Task: estimate the r²SCAN result for SrLa<sub>8</sub>ThAl<sub>2</sub>N<sub>5</sub> (P4/mmm).
Answer: calculated band gap E<sub>g</sub> 0.00 eV

Task: estimate the r²SCAN result for Y<sub>5</sub>Cu<sub>4</sub>Zr<sub>10</sub>N<sub>20</sub> (yttrium copper zirconium nitride) (C2/m).
Answer: calculated band gap E<sub>g</sub> 0.00 eV

Q: What does HSE06 give for Na2RhF6 (P-31m)?
A: The calculated band gap E<sub>g</sub> is 2.35 eV.

Task: estimate the HSEsol result for Na<sub>8</sub>Mg<sub>9</sub>Al<sub>6</sub>SiP<sub>16</sub> (P1).
Answer: calculated band gap E<sub>g</sub> 2.35 eV

Task: estimate the HSE06 result for iron(II) molybdate (FeMoO4) (P-43m, No. 215).
Answer: calculated band gap E<sub>g</sub> 2.59 eV

Task: estimate the HSE06 result for Na<sub>2</sub>SiTeSe<sub>2</sub> (Cmc2<sub>1</sub>).
Answer: calculated band gap E<sub>g</sub> 2.85 eV

Task: estimate the HSE06 result for Ge2(CN2)N2 (Pbca).
Answer: calculated band gap E<sub>g</sub> 4.75 eV

Task: estimate the HSE06 result for PdRuF6 (R-3).
Answer: calculated band gap E<sub>g</sub> 2.31 eV

Q: What does HSE06 give for Ba<sub>4</sub>Sr<sub>3</sub>O<sub>2</sub>(O<sub>2</sub>)<sub>5</sub> (C2/m)?
A: The calculated band gap E<sub>g</sub> is 3.42 eV.

Task: estimate the r2SCAN+rVV10 result for Mg2SiTe4 (I-4).
Answer: calculated band gap E<sub>g</sub> 1.72 eV

Task: estimate the HSE06 result for Cs<sub>3</sub>Na<sub>2</sub>SnP<sub>3</sub> (cesium sodium tin phosphide) (Cmce).
Answer: calculated band gap E<sub>g</sub> 1.95 eV

Task: estimate the r²SCAN result for Pt2Ga (Fm-3m).
Answer: calculated band gap E<sub>g</sub> 0.00 eV

Task: estimate the HSEsol result for KLaMgTeO6 (I-4).
Answer: calculated band gap E<sub>g</sub> 4.86 eV

Task: estimate the r²SCAN result for Y2Os3BeSi4 (P-4m2).
Answer: calculated band gap E<sub>g</sub> 0.00 eV

Q: What does DD-r2SCANH with spin-orbit coupling give for SrAl<sub>2</sub>Te<sub>4</sub> (strontium aluminum telluride) (I422)?
A: The calculated band gap E<sub>g</sub> is 2.43 eV.

Q: What does r²SCAN give for Tl<sub>2</sub>In<sub>3</sub>Re<sub>5</sub>O<sub>20</sub> (thallium indium rhenium oxide) (C2/c)?
A: The calculated band gap E<sub>g</sub> is 2.08 eV.

Task: estimate the r²SCAN result for Bi<sub>31</sub>RuO<sub>48</sub> (bismuth ruthenium oxide) (R3).
Answer: calculated band gap E<sub>g</sub> 0.76 eV

Task: estimate the HSE06 result for Mg3TeSe2 (Cmcm).
Answer: calculated band gap E<sub>g</sub> 1.98 eV

Q: What does r²SCAN give for B2 AuZn (Pm-3m)?
A: The calculated band gap E<sub>g</sub> is 0.00 eV.
Experiment gives it a band gap of 0 eV (CsCl type, a metal, no gap).

Q: What does HSE06 give for KRu<sub>11</sub>O<sub>44</sub>(IO<sub>3</sub>) (P1)?
A: The calculated band gap E<sub>g</sub> is 1.17 eV.

Task: estimate the r2SCAN+rVV10 result for Ge<sub>2</sub>Se<sub>3</sub> (Cmc2<sub>1</sub>).
Answer: calculated band gap E<sub>g</sub> 0.54 eV
As measured, Ge2Se3 (amorphous) has an optical gap of 1.8 eV.

Task: estimate the HSE06 result for Hf3ZrS8 (R-3m).
Answer: calculated band gap E<sub>g</sub> 1.28 eV

Task: estimate the HSE06 result for KSrPtRuO<sub>6</sub> (P2<sub>1</sub>/m).
Answer: calculated band gap E<sub>g</sub> 2.29 eV

Q: What does HSE06+D3 give for CaGa4(OH)2S4 (P-3m1)?
A: The calculated band gap E<sub>g</sub> is 2.74 eV.

Q: What does r2SCAN+D4 give for LaSbSe<sub>4</sub> (P2<sub>1</sub>/m)?
A: The calculated band gap E<sub>g</sub> is 0.00 eV.

Task: estimate the HSE06 result for InSCl (F-43m).
Answer: calculated band gap E<sub>g</sub> 2.93 eV

Q: What does HSE06 give for AgTaMoS4 (Pmma)?
A: The calculated band gap E<sub>g</sub> is 0.83 eV.

Q: What does r²SCAN give for the Pt-Au compound Pt<sub>2</sub>Au<sub>3</sub> (R-3m)?
A: The calculated band gap E<sub>g</sub> is 0.00 eV.

Q: What does LDA give for MgHf7C4N4 (R3m)?
A: The calculated band gap E<sub>g</sub> is 0.00 eV.

Q: What does DD-r2SCANH with spin-orbit coupling give for MgBeSe<sub>2</sub> (magnesium beryllium selenide) (I-42d)?
A: The calculated band gap E<sub>g</sub> is 4.18 eV.

Q: What does HSE06 give for BeWO<sub>4</sub>N<sub>2</sub> (P6<sub>3</sub>mc)?
A: The calculated band gap E<sub>g</sub> is 6.34 eV.

Q: What does HSE06 give for Cs<sub>2</sub>In<sub>6</sub>Ge<sub>3</sub>Te<sub>14</sub> (P-3m1)?
A: The calculated band gap E<sub>g</sub> is 1.15 eV.